Relaxed structures from a DFT study of interstitial Na at the Si core of the Frank partial of vacancy type in SiC (P63mc)

They can include metastable forms and reference structures, such as a clean host or a free molecule. Learned potentials proposed many of the starting structures, and made any amorphous part.

The defect in the dipole's cell (C360NaSi360, net moment 1 μB), relaxed in r2SCAN:
721
Lattice="15.9459 -19.0004 0.0069 16.0182 19.0004 0.1043 0 0 12.3107" pbc="T T T"
Si 21.268 -10.886 0.046
C 15.935 -9.075 0.033
Si 19.468 -8.441 0.047
C 14.188 -6.49 0.047
C 21.251 -8.997 0.051
Si 24.798 -8.035 0.066
C 19.468 -6.557 0.063
Si 15.972 -5.932 0.06
Si 21.219 -5.881 0.069
C 16.015 -4.063 0.088
C 21.219 -4.023 0.083
C 10.703 -3.708 0.063
Si 17.776 -3.443 0.088
Si 22.946 -3.353 0.1
Si 12.541 -3.336 0.091
C 17.848 -1.57 0.111
C 23.047 -1.496 0.146
Si 16.113 -0.936 0.128
Si 21.274 -0.937 0.12
C 28.182 -0.23 0.097
C 16.106 0.929 0.146
C 21.208 0.896 0.108
Si 19.494 1.543 0.116
C 8.99 2.867 0.116
C 24.701 3.12 0.118
C 14.289 3.412 0.143
C 19.488 3.415 0.109
Si 10.734 3.749 0.145
Si 21.253 3.969 0.101
Si 16.029 4.056 0.126
C 10.692 5.609 0.11
Si 7.124 5.748 0.067
C 21.281 5.835 0.09
C 16.011 5.931 0.107
Si 12.46 6.379 0.11
Si 17.774 6.567 0.099
C 7.131 7.657 0.066
C 12.47 8.259 0.093
C 17.771 8.46 0.087
Si 10.662 8.687 0.086
Si 15.995 9.076 0.088
C 10.663 10.572 0.07
C 12.682 -1.511 0.165
Si 10.974 -0.868 0.22
Si 14.376 1.551 0.178
C 11.038 0.92 0.278
Si 24.27 1.36 0.345
Si 9.22 1.026 0.391
Si 6.363 0.229 1.229
C 7.997 -3.321 1.411
Si 4.465 -2.308 1.431
C 4.504 -0.358 1.36
C 16.804 -16.75 1.495
C 18.63 -14.199 1.53
C 13.248 -14.031 1.525
Si 15.046 -13.484 1.53
C 9.737 -11.098 1.533
Si 13.291 -10.821 1.547
C 7.946 -8.391 1.512
Si 11.513 -8.148 1.545
C 6.165 -5.678 1.485
Si 7.97 -5.227 1.47
C 2.637 -2.904 1.464
Si 0.824 0.326 1.462
C 6.357 2.286 1.484
Si 2.682 2.88 1.485
Si 20.416 -13.518 1.553
C 15.049 -11.568 1.551
C 20.407 -11.588 1.577
Si 18.612 -10.998 1.566
C 18.596 -9.1 1.581
C 13.266 -8.93 1.559
C 23.926 -8.744 1.604
Si 16.827 -8.459 1.577
Si 22.116 -8.311 1.596
C 16.834 -6.572 1.597
C 22.11 -6.445 1.606
C 11.514 -6.266 1.559
Si 18.598 -5.944 1.605
Si 13.332 -5.833 1.588
Si 23.859 -5.726 1.614
C 18.624 -4.073 1.624
C 13.388 -3.984 1.626
C 23.827 -3.912 1.623
Si 15.17 -3.419 1.632
Si 20.369 -3.418 1.628
Si 9.814 -3.011 1.605
Si 25.458 -2.98 1.63
C 29.131 -2.939 1.612
C 30.944 -0.303 1.599
C 25.287 0.448 1.648
Si 22.157 1.507 1.613
C 27.39 2.54 1.628
Si 29.215 3.039 1.619
Si 8.042 3.31 1.631
C 22.094 3.364 1.645
C 8.035 5.221 1.617
C 23.938 5.659 1.639
C 18.644 5.926 1.639
Si 25.762 6.005 1.634
Si 9.781 6.101 1.642
Si 15.127 6.537 1.644
Si 20.422 6.494 1.634
C 9.801 7.986 1.627
Si 7.986 8.376 1.607
C 15.124 8.425 1.629
C 20.422 8.381 1.623
Si 23.997 8.718 1.626
Si 13.331 8.945 1.629
Si 18.66 9.07 1.623
C 13.318 10.849 1.614
C 18.645 10.971 1.611
Si 11.509 11.309 1.606
Si 22.204 11.41 1.61
Si 16.863 11.63 1.611
C 11.49 13.238 1.594
C 16.846 13.553 1.599
Si 13.226 14.083 1.604
Si 18.645 14.17 1.59
Si 15 16.757 1.591
C 15.262 -1.555 1.668
C 20.441 -1.561 1.655
Si 24.134 -1.099 1.683
Si 13.538 -0.915 1.701
Si 18.696 -0.94 1.655
Si 27.25 0.592 1.669
C 13.558 0.927 1.73
C 18.67 0.924 1.662
Si 16.942 1.561 1.679
C 11.677 3.324 1.694
C 16.892 3.438 1.664
Si 23.882 3.819 1.659
Si 13.409 3.992 1.679
Si 18.643 4.049 1.653
C 13.373 5.844 1.651
C 9.945 -1.178 1.789
Si 11.822 1.509 1.791
C 8.762 -0.069 2.042
C 7.285 -0.563 2.614
Si 7.183 -2.514 2.906
Si 3.583 0.305 2.936
C 14.065 -16.688 3.045
Si 15.894 -16.095 3.04
C 8.83 -5.952 3.026
Si 5.316 -4.951 3.017
C 5.35 -3.006 2.979
C 1.742 -0.325 2.985
C 3.6 2.237 3.014
Si 5.415 2.908 3.033
C 15.927 -14.171 3.064
Si 17.724 -13.555 3.073
Si 12.396 -13.29 3.07
C 17.723 -11.638 3.099
C 12.393 -11.379 3.083
Si 15.948 -10.969 3.095
Si 21.268 -10.887 3.124
Si 10.642 -10.568 3.075
C 15.935 -9.075 3.111
C 21.251 -9 3.13
C 10.601 -8.678 3.079
Si 14.176 -8.366 3.104
Si 19.471 -8.439 3.125
Si 24.801 -8.043 3.148
Si 8.847 -7.852 3.05
C 19.473 -6.553 3.141
C 14.188 -6.489 3.125
C 24.801 -6.174 3.148
Si 15.973 -5.932 3.138
Si 21.226 -5.875 3.147
Si 10.657 -5.573 3.097
Si 26.519 -5.259 3.15
C 10.703 -3.709 3.14
C 26.488 -3.323 3.147
Si 28.169 -2.325 3.146
Si 30.001 0.36 3.139
C 5.392 4.872 3.084
Si 7.124 5.748 3.144
C 7.131 7.656 3.143
C 10.667 10.569 3.147
C 21.306 10.842 3.15
Si 19.542 11.582 3.148
C 14.152 13.493 3.143
C 19.531 13.503 3.131
Si 15.937 14.185 3.137
C 15.917 16.115 3.128
Si 17.743 16.75 3.108
C 16.016 -4.063 3.166
C 21.235 -4.011 3.16
Si 17.776 -3.441 3.167
Si 12.54 -3.336 3.169
Si 22.969 -3.333 3.166
C 17.847 -1.569 3.191
C 12.68 -1.511 3.242
C 23.118 -1.442 3.195
Si 16.113 -0.936 3.207
Si 21.322 -0.912 3.18
C 28.116 -0.26 3.154
C 16.113 0.929 3.225
C 21.272 0.91 3.18
Si 19.538 1.541 3.193
C 8.99 2.868 3.194
C 24.73 3.102 3.171
Si 26.557 3.34 3.173
C 14.291 3.411 3.22
C 19.493 3.415 3.19
Si 10.734 3.749 3.222
Si 21.256 3.971 3.189
Si 16.031 4.056 3.203
C 26.619 5.259 3.17
C 10.692 5.609 3.188
C 21.282 5.841 3.176
C 16.012 5.93 3.184
Si 23.078 6.33 3.175
Si 12.461 6.377 3.187
Si 17.775 6.566 3.177
C 23.079 8.205 3.166
C 12.471 8.257 3.171
C 17.771 8.46 3.164
Si 10.664 8.685 3.163
Si 21.324 8.95 3.161
Si 15.996 9.076 3.165
C 15.977 10.98 3.152
Si 14.179 11.552 3.153
Si 10.973 -0.868 3.297
Si 24.487 1.259 3.253
Si 14.381 1.551 3.256
C 11.037 0.92 3.355
Si 9.219 1.026 3.469
Si 6.364 0.228 4.306
C 4.506 -0.359 4.437
Si 7.97 -5.227 4.548
C 7.997 -3.321 4.489
C 2.637 -2.905 4.541
Si 4.465 -2.308 4.509
Si 0.812 0.324 4.536
C 16.8 -16.753 4.572
C 18.628 -14.201 4.608
C 13.249 -14.033 4.603
Si 15.044 -13.486 4.608
Si 20.415 -13.519 4.631
C 15.049 -11.569 4.629
C 9.737 -11.095 4.611
Si 18.612 -10.998 4.644
Si 13.293 -10.82 4.625
C 13.266 -8.929 4.638
C 7.947 -8.387 4.59
Si 11.513 -8.147 4.624
C 11.514 -6.266 4.637
C 6.165 -5.678 4.563
C 6.357 2.285 4.562
Si 2.679 2.878 4.562
C 20.406 -11.59 4.654
C 18.597 -9.1 4.658
C 23.926 -8.75 4.683
Si 16.827 -8.459 4.655
Si 22.118 -8.31 4.673
C 16.836 -6.571 4.674
C 22.114 -6.444 4.683
Si 18.601 -5.941 4.681
Si 13.332 -5.833 4.666
Si 23.863 -5.718 4.687
C 18.631 -4.069 4.7
C 13.386 -3.984 4.703
C 23.838 -3.9 4.692
Si 15.167 -3.419 4.708
Si 20.379 -3.408 4.7
Si 9.814 -3.011 4.683
Si 25.481 -2.963 4.69
C 29.117 -2.931 4.681
C 15.256 -1.556 4.743
C 20.468 -1.55 4.715
Si 24.221 -1.076 4.712
Si 18.713 -0.939 4.725
C 30.921 -0.306 4.669
C 25.365 0.435 4.705
Si 27.236 0.532 4.7
C 18.692 0.924 4.736
Si 22.261 1.469 4.727
C 27.393 2.529 4.699
Si 29.207 3.032 4.694
Si 8.042 3.31 4.708
C 22.115 3.338 4.718
C 16.893 3.438 4.741
Si 23.896 3.795 4.712
Si 18.643 4.048 4.728
C 8.035 5.221 4.695
C 23.944 5.647 4.708
C 13.373 5.843 4.729
C 18.643 5.926 4.716
Si 25.764 6.007 4.71
Si 9.782 6.1 4.719
Si 15.128 6.536 4.721
Si 20.419 6.5 4.71
C 9.802 7.985 4.705
Si 7.986 8.373 4.685
C 15.126 8.423 4.707
C 20.42 8.386 4.701
Si 23.998 8.723 4.703
Si 13.333 8.943 4.707
Si 18.659 9.072 4.701
C 13.321 10.844 4.693
C 18.644 10.972 4.689
Si 11.513 11.303 4.687
Si 22.204 11.411 4.687
Si 16.863 11.63 4.689
C 11.497 13.221 4.68
C 16.846 13.553 4.677
Si 13.221 14.09 4.68
Si 18.645 14.17 4.667
Si 14.985 16.756 4.666
Si 13.535 -0.915 4.777
C 13.557 0.927 4.805
Si 16.955 1.561 4.754
C 11.677 3.324 4.771
Si 13.409 3.992 4.756
C 9.944 -1.178 4.867
Si 11.821 1.509 4.867
C 8.761 -0.07 5.12
C 7.285 -0.563 5.692
Si 7.183 -2.514 5.984
Si 3.583 0.305 6.01
C 14.062 -16.691 6.123
Si 15.891 -16.097 6.118
C 15.926 -14.172 6.142
Si 12.394 -13.293 6.145
Si 8.847 -7.852 6.129
C 8.83 -5.952 6.105
Si 5.316 -4.951 6.095
C 5.35 -3.006 6.057
C 1.743 -0.326 6.056
C 3.6 2.237 6.09
Si 5.415 2.908 6.11
Si 17.723 -13.556 6.151
C 17.723 -11.638 6.176
C 12.392 -11.381 6.16
Si 15.947 -10.97 6.172
Si 21.268 -10.887 6.201
Si 10.642 -10.568 6.152
C 15.934 -9.076 6.188
C 21.251 -9.001 6.207
C 10.601 -8.678 6.158
Si 14.176 -8.367 6.182
Si 19.471 -8.439 6.202
Si 24.802 -8.045 6.222
C 19.473 -6.552 6.218
C 14.188 -6.49 6.202
C 24.803 -6.177 6.221
Si 15.972 -5.932 6.215
Si 21.228 -5.873 6.221
Si 10.657 -5.573 6.175
Si 26.519 -5.259 6.225
C 16.014 -4.063 6.241
C 21.238 -4.01 6.232
C 10.703 -3.709 6.218
Si 17.773 -3.441 6.238
Si 12.54 -3.336 6.247
Si 22.977 -3.326 6.227
C 26.488 -3.326 6.224
Si 28.167 -2.325 6.222
C 23.137 -1.436 6.234
C 28.104 -0.271 6.228
Si 29.992 0.356 6.214
Si 24.495 1.249 6.172
C 24.728 3.094 6.248
Si 26.558 3.328 6.239
Si 21.257 3.97 6.25
C 5.392 4.872 6.162
C 26.617 5.254 6.245
Si 7.124 5.748 6.222
C 21.282 5.84 6.246
Si 23.079 6.329 6.24
C 7.131 7.655 6.222
C 23.079 8.204 6.24
C 12.472 8.256 6.249
C 17.771 8.46 6.242
Si 10.665 8.683 6.242
Si 21.324 8.95 6.238
Si 15.996 9.076 6.243
C 10.667 10.566 6.227
C 21.306 10.842 6.228
C 15.977 10.981 6.23
Si 14.179 11.553 6.229
Si 19.542 11.582 6.225
C 14.151 13.495 6.219
C 19.531 13.503 6.209
Si 15.936 14.185 6.214
C 15.915 16.114 6.201
Si 17.741 16.749 6.183
C 17.841 -1.57 6.253
C 12.68 -1.511 6.32
Si 16.11 -0.936 6.277
Si 21.336 -0.912 6.251
C 16.111 0.929 6.294
C 21.276 0.911 6.274
Si 19.541 1.54 6.275
Si 14.379 1.551 6.33
C 8.99 2.868 6.272
C 14.29 3.412 6.297
C 19.493 3.415 6.265
Si 10.734 3.749 6.3
Si 16.031 4.056 6.279
C 10.692 5.608 6.266
C 16.011 5.93 6.262
Si 12.461 6.377 6.265
Si 17.774 6.566 6.253
Si 10.973 -0.868 6.375
C 11.037 0.92 6.432
Si 9.219 1.026 6.546
Si 6.363 0.229 7.384
C 4.504 -0.358 7.514
C 16.804 -16.752 7.648
C 6.165 -5.678 7.641
Si 7.97 -5.227 7.626
C 7.997 -3.321 7.567
C 2.637 -2.904 7.618
Si 4.465 -2.308 7.586
Si 0.823 0.324 7.606
C 6.357 2.285 7.639
Si 2.681 2.879 7.638
C 18.63 -14.2 7.685
C 13.245 -14.037 7.681
Si 15.043 -13.487 7.685
Si 20.416 -13.518 7.708
C 15.048 -11.57 7.707
C 20.407 -11.589 7.732
C 9.737 -11.098 7.688
Si 18.612 -10.998 7.72
Si 13.291 -10.822 7.703
C 18.596 -9.101 7.735
C 13.266 -8.931 7.716
Si 16.826 -8.46 7.732
C 7.946 -8.391 7.668
Si 22.116 -8.312 7.75
Si 11.513 -8.148 7.702
C 11.514 -6.267 7.715
Si 13.332 -5.833 7.743
C 30.946 -0.306 7.733
Si 18.645 14.17 7.745
Si 14.992 16.755 7.74
C 23.926 -8.746 7.761
C 16.833 -6.572 7.751
C 22.111 -6.447 7.759
Si 18.596 -5.944 7.757
Si 23.861 -5.727 7.756
C 18.621 -4.074 7.773
C 13.387 -3.984 7.781
C 23.834 -3.917 7.757
Si 15.169 -3.419 7.785
Si 20.364 -3.418 7.764
Si 9.814 -3.011 7.761
Si 25.473 -2.973 7.755
C 29.122 -2.934 7.758
C 15.261 -1.555 7.819
C 20.43 -1.562 7.762
Si 24.19 -1.109 7.767
Si 18.69 -0.94 7.787
C 25.294 0.425 7.783
Si 27.213 0.531 7.759
C 18.668 0.924 7.807
Si 22.163 1.506 7.841
Si 16.94 1.561 7.827
C 27.385 2.517 7.773
Si 29.205 3.028 7.768
Si 8.042 3.31 7.786
C 11.677 3.324 7.849
C 16.891 3.438 7.818
C 22.094 3.362 7.793
Si 23.883 3.81 7.764
Si 13.408 3.992 7.833
Si 18.642 4.049 7.803
C 8.035 5.221 7.773
C 23.938 5.654 7.775
C 13.373 5.844 7.807
C 18.643 5.926 7.793
Si 25.761 6.004 7.782
Si 9.782 6.1 7.797
Si 15.128 6.536 7.799
Si 20.422 6.494 7.786
C 9.801 7.985 7.783
Si 7.986 8.375 7.763
C 15.125 8.424 7.785
C 20.422 8.381 7.779
Si 23.997 8.718 7.78
Si 13.332 8.943 7.784
Si 18.66 9.07 7.778
C 13.32 10.845 7.77
C 18.645 10.971 7.767
Si 11.512 11.305 7.766
Si 22.204 11.41 7.765
Si 16.863 11.63 7.766
C 11.495 13.226 7.761
C 16.847 13.553 7.754
Si 13.224 14.089 7.756
C 9.945 -1.178 7.945
Si 13.537 -0.914 7.854
C 13.557 0.927 7.881
Si 11.821 1.509 7.944
C 8.762 -0.069 8.197
C 7.285 -0.563 8.77
C 5.35 -3.006 9.134
Si 7.183 -2.513 9.062
C 1.742 -0.325 9.136
Si 3.584 0.305 9.089
Si 24.311 1.332 9.093
C 14.071 -16.685 9.198
Si 15.9 -16.091 9.193
C 15.929 -14.169 9.22
Si 17.726 -13.554 9.228
Si 12.39 -13.296 9.221
C 12.389 -11.384 9.238
Si 15.948 -10.969 9.249
Si 10.639 -10.572 9.23
C 10.601 -8.68 9.236
Si 8.847 -7.853 9.206
C 8.83 -5.953 9.182
Si 5.316 -4.951 9.173
C 23.016 -1.504 9.225
C 3.601 2.238 9.168
Si 5.415 2.909 9.188
C 5.393 4.872 9.239
C 17.723 -11.637 9.254
Si 21.268 -10.886 9.279
C 15.934 -9.075 9.265
C 21.251 -8.998 9.285
Si 14.176 -8.367 9.26
Si 19.468 -8.442 9.279
Si 24.799 -8.038 9.303
C 19.466 -6.558 9.295
C 14.188 -6.49 9.28
C 24.797 -6.164 9.304
Si 15.972 -5.933 9.292
Si 21.216 -5.883 9.296
Si 10.657 -5.573 9.253
Si 26.516 -5.253 9.303
C 16.014 -4.063 9.319
C 21.211 -4.026 9.303
C 10.703 -3.708 9.296
Si 17.775 -3.443 9.317
Si 22.935 -3.36 9.268
Si 12.541 -3.336 9.324
C 26.479 -3.305 9.297
Si 28.182 -2.328 9.293
C 17.847 -1.57 9.335
Si 21.259 -0.937 9.292
C 28.177 -0.263 9.255
Si 30.038 0.361 9.269
C 21.206 0.896 9.339
Si 19.492 1.545 9.348
C 8.99 2.867 9.349
C 24.705 3.109 9.3
Si 26.545 3.325 9.297
C 19.487 3.416 9.345
Si 21.253 3.969 9.335
C 26.61 5.244 9.321
C 10.692 5.609 9.343
Si 7.124 5.748 9.3
C 21.28 5.835 9.332
C 16.011 5.931 9.34
Si 23.079 6.318 9.321
Si 12.46 6.378 9.343
Si 17.774 6.566 9.331
C 7.131 7.656 9.299
C 23.08 8.196 9.319
C 12.47 8.258 9.326
C 17.771 8.46 9.319
Si 10.663 8.686 9.32
Si 21.325 8.948 9.316
Si 15.996 9.076 9.321
C 10.664 10.571 9.305
C 21.306 10.84 9.305
C 15.978 10.98 9.308
Si 14.179 11.552 9.306
Si 19.542 11.581 9.303
C 14.154 13.493 9.295
C 19.532 13.503 9.287
Si 15.938 14.185 9.291
C 15.919 16.116 9.278
Si 17.744 16.75 9.261
C 12.682 -1.511 9.398
Si 16.112 -0.936 9.357
C 16.105 0.929 9.372
Si 14.376 1.551 9.408
C 14.289 3.412 9.375
Si 10.734 3.749 9.378
Si 16.029 4.056 9.357
Si 10.974 -0.868 9.453
C 11.038 0.92 9.51
Si 9.22 1.026 9.624
Si 6.364 0.229 10.462
C 7.997 -3.321 10.645
C 4.505 -0.358 10.592
C 16.805 -16.75 10.726
C 7.946 -8.392 10.745
C 6.165 -5.679 10.718
Si 7.97 -5.228 10.703
C 2.638 -2.904 10.696
Si 4.466 -2.307 10.664
Si 0.823 0.326 10.689
C 6.358 2.286 10.717
Si 2.683 2.88 10.717
C 18.63 -14.199 10.763
C 13.252 -14.025 10.758
Si 15.049 -13.48 10.763
Si 20.416 -13.518 10.786
C 15.05 -11.566 10.784
C 20.407 -11.589 10.81
C 9.733 -11.107 10.766
Si 18.612 -10.998 10.798
Si 13.29 -10.823 10.78
C 18.596 -9.101 10.813
C 13.266 -8.932 10.793
C 23.925 -8.744 10.838
Si 16.826 -8.46 10.81
Si 22.117 -8.306 10.828
Si 11.513 -8.148 10.779
C 16.833 -6.572 10.829
C 22.111 -6.436 10.836
C 11.515 -6.266 10.792
Si 18.596 -5.945 10.836
Si 13.332 -5.833 10.821
Si 23.857 -5.701 10.836
C 23.808 -3.867 10.835
Si 9.814 -3.011 10.838
Si 25.423 -2.926 10.784
C 29.134 -2.938 10.829
Si 23.815 -1.077 10.808
C 30.936 -0.302 10.821
Si 27.512 0.625 10.791
C 27.395 2.558 10.844
Si 29.23 3.051 10.846
Si 7.985 8.376 10.84
C 13.319 10.848 10.848
C 18.645 10.972 10.844
Si 11.51 11.308 10.843
Si 22.204 11.409 10.843
Si 16.863 11.63 10.844
C 11.494 13.233 10.836
C 16.847 13.553 10.832
Si 13.228 14.082 10.832
Si 18.645 14.17 10.823
Si 15.002 16.758 10.818
C 18.623 -4.074 10.854
C 13.388 -3.984 10.859
Si 15.17 -3.419 10.863
Si 20.369 -3.422 10.852
C 15.262 -1.555 10.899
C 20.447 -1.562 10.865
Si 13.538 -0.914 10.933
Si 18.693 -0.942 10.878
C 23.886 0.749 10.87
C 18.654 0.922 10.89
Si 22.071 1.436 10.876
Si 16.93 1.56 10.909
Si 8.042 3.31 10.864
C 11.677 3.324 10.927
C 22.102 3.3 10.873
C 16.888 3.438 10.896
Si 23.883 3.772 10.862
Si 13.408 3.992 10.912
Si 18.637 4.051 10.883
C 8.035 5.222 10.85
C 23.933 5.626 10.861
C 13.373 5.844 10.885
C 18.642 5.927 10.872
Si 25.755 5.993 10.863
Si 9.781 6.101 10.875
Si 15.128 6.537 10.877
Si 20.419 6.498 10.865
C 9.8 7.986 10.86
C 15.125 8.425 10.862
C 20.421 8.383 10.856
Si 23.996 8.716 10.858
Si 13.331 8.945 10.862
Si 18.659 9.071 10.856
C 9.946 -1.178 11.022
C 13.557 0.928 10.961
Si 11.822 1.509 11.023
C 8.762 -0.069 11.275
C 7.285 -0.563 11.847
Si 7.183 -2.513 12.14
C 5.35 -3.006 12.212
Na 25.956 -0.848 12.178
C 1.742 -0.324 12.216
Si 3.584 0.306 12.167
C 3.601 2.238 12.246
C 14.072 -16.678 12.279
Si 15.901 -16.088 12.274
C 15.93 -14.167 12.297
Si 17.727 -13.553 12.306
Si 12.391 -13.295 12.301
C 17.724 -11.637 12.332
C 12.389 -11.384 12.316
Si 15.949 -10.968 12.328
Si 10.64 -10.571 12.306
C 10.601 -8.68 12.311
Si 14.176 -8.367 12.337
Si 8.847 -7.853 12.283
C 8.83 -5.953 12.259
Si 10.657 -5.573 12.33
Si 5.316 -4.951 12.25
Si 5.416 2.909 12.266
C 5.393 4.872 12.317
Si 17.744 16.75 12.34
C 24.793 -6.157 12.375
Si 26.508 -5.241 12.372
C 26.459 -3.27 12.355
Si 28.231 -2.362 12.378
Si 30.039 0.371 12.381
Si 26.543 3.322 12.406
C 26.611 5.242 12.4
Si 23.079 6.319 12.401
C 23.08 8.196 12.396
Si 21.325 8.948 12.394
C 21.306 10.841 12.383
C 15.978 10.981 12.386
Si 14.179 11.552 12.384
Si 19.542 11.581 12.381
C 14.153 13.495 12.375
C 19.532 13.503 12.364
Si 15.938 14.185 12.37
C 15.918 16.116 12.359
